compound & case & theory & remark & result \\
\hline
TaN(001)/a-Al₂O₃/TaN(001) (+4.8 O/nm²) & Ta atom (bonded to 1 O at 2.03 Å and 4 N at 2.15 to 2.27 Å; 2.3 Å from the defect's centre; in the electrode's outer plane) at an N vacancy (in the electrode's outer plane) in a stack & r2SCAN & one small model of the interface; the stack has a lower, rebuilt form & ground-state atoms-in-molecules (AIM) charge on Ta 1.80 e \\
bixbyite Y₂O₃ & substitutional Si on the Y site complexed with substitutional Hf on the Y site, charge -2, on the Y site with 6 O at 2.25 to 2.33 Å and the Y site with 6 O at 2.28 Å, atom: O with 1 Hf at 1.95 Å and 2 Y at 2.19 to 2.34 Å, 2.0 Å from the defect & r2SCAN ΔSCF & such values missed their lab check & binding-energy shift of the O 1s photoemission peak from its position in the defect-free material -1.17 eV; O 1s initial-state CLS vs. defect-free bulk -1.05 eV; screening contribution to the O 1s binding-energy shift with respect to the pristine crystal -0.12 eV \\
the reaction Pt(CH3)2(Cp)* → Pt(CH3)2* + (Cp)* on Si-terminated PtSi(011) (axes b < a < c) & - & harmonic transition-state theory on RPBE//rev-vdW-DF2 & a pose with a barely broken bond is lower; the barrier may be too low, as DFT didn't follow the whole path & log10(k_rev/s⁻¹) at 300 °C, per site at unit coverages 0.6 \\
the gas-phase abstraction Nb(CH3)3Cl2 + CH3 → Nb(CH3)3Cl + CH3Cl & - & ωB97X-D3(BJ) & - & change in entropy from reactants to products at 298 K and 1 bar 37.1 J/(mol K); ΣZPE(products) − ΣZPE(reactants) 9.4 kJ/mol \\